r2SCAN+rVV10 run on Nd3(OH)9·4H2O [P21/m] finished: heat of formation = -1.73 eV/atom
r²SCAN run on Li3ScZn4 intermetallic [I-42d, tetragonal] finished: atomic volume = 15.0 Å3/atom
r²SCAN run on Heusler GaTiCo2 finished: mass density = 7.94 g/cc, decomposition energy (negative if stable) = -85 meV atom⁻¹, cohesive energy = 4.75 eV/atom, N(E_F) = 0.26 per eV per atom
r2SCAN+rVV10 run on AgFrAt2 [I4/mcm, tetragonal] finished: heat of formation = -0.83 eV/atom
r²SCAN run on FeGe3O8H [Pm, monoclinic] finished: shear elastic modulus = 128 GPa, Young's modulus E = 319 GPa
r²SCAN run on sodium nickel oxide (NaNiO) [I4/mmm, tetragonal] finished: heat of formation = -1.00 eV/atom
r2SCAN+rVV10 run on UAsS [I4/mmm, tetragonal] finished: heat of formation = -1.45 eV/atom
PBE run on potassium iron ruthenium oxide (KFeRuO4) [I-4, tetragonal] finished: heat of formation = -1.13 eV/atom
r²SCAN run on magnesium manganese iron germanide (Mg2Mn4Fe5Ge9) [Cmm2, orthorhombic] finished: atomic volume = 14.2 Å3/atom
r²SCAN run on NiAs-type cobalt monoantimonide finished: magnetization M = 0.00 μB per atom
r2SCAN+U run on K2CrSbF6 [R-3m] finished: calculated smallest direct gap = 1.34 eV
r2SCAN+U+rVV10 run on manganese(II) bicarbonate (Mn(HCO3)2) [P21/c, monoclinic] finished: atomic volume = 9.3 Å3/atom
r²SCAN run on HfFe5 [R-3m] finished: largest local moment = 3.14 Bohr magnetons, magnetic polarization J = 1.71 T, spin polarization ratio at the Fermi energy (absolute value) = 11 %, FM stabilisation energy against the most favourable competing order = 116 meV per magnetic atom
r²SCAN run on Mn3Os intermetallic [I4mm, tetragonal] finished: largest local moment = 3.77 Bohr magnetons, magnetic polarization J = 0.00 T, spin polarization ratio at the Fermi energy (absolute value) = 0.0 %
HSE06 run on Na3LuSb2 [Pn-3m] finished: calculated E_gap = 1.47 eV
PBEsol run on Li2Mg2GeO5 [P21] finished: magnetization M = 0.00 μB per atom
r2SCAN+rVV10 run on Ba3P14 [C2] finished: calculated E_gap = 1.52 eV
HSE06 run on Al3RhO6 [Cm] finished: calculated smallest direct gap = 3.91 eV
r²SCAN run on Li5Mn6N6 [I4/mmm] finished: largest local moment = 3.44 Bohr magnetons, magnetic polarization J = 0.00 T, spin polarization ratio at the Fermi energy (absolute value) = 0.0 %, FM stabilisation energy against the most favourable competing order = -665 meV per magnetic atom
r2SCAN+rVV10 run on 12R-lead iodide finished: mass density = 6.01 g/cc, decomposition energy (negative if stable) = -732 meV atom⁻¹, cohesive energy = 2.74 eV/atom [experiment: PbI2 (P-3m1): cohesive energy = 1.97 eV per atom; PbI2 (hexagonal, P-3m1): density = 6160 kg/m³ (298 K)]
HSE06 run on alpha-mercuric iodide finished: calculated smallest direct gap = 1.94 eV [experiment: band gap = 2.1 eV (tetragonal (red), single crystal)]
r2SCAN+rVV10 run on tantalum arsenide (Ta2As) [P63/mmc, hexagonal] finished: heat of formation = -0.18 eV/atom
r2SCAN+D4 run on CSCl6 [P-1, triclinic] finished: heat of formation = -0.22 eV/atom
DD-r2SCANH with spin-orbit coupling run on sodium palladium sulfide (Na2PdS2) [Cmc21, orthorhombic] finished: smallest vertical gap relative to the band gap E_g, both from DD-r2SCANH = 0.55 eV